With HSE, we obtain for MnPd4Pt (C2/m) ((001)-plane biaxial strain: +3%, cell clamped out of plane) a net spin moment of 0.1 Bohr magnetons per atom. Calculations on ScGa2Al2 (I4/mmm) (same cell size and shape as YbGa2Al2) with GGA-PBEsol yield a DOS within ~0.2 eV of EF of 0.558 states/eV per atom, a C11 of 51.10 GPa, a C12 of 74.67 GPa, a C13 of 45.00 GPa, a C33 of 128.1 GPa and a C44 of -6.08 GPa. Calculations on GaAlNSb (P3m1) with GGA-PBEsol yield a DOS within ~0.2 eV of EF of 0.366 states/eV per atom. With LDA, we obtain for FePt (Pm-3m) (remark: not the ground state; doubtful: it includes the strain energy of another functional's geometry) a ΔE (vs. P4/mmm phase) of 214.0 meV per atom.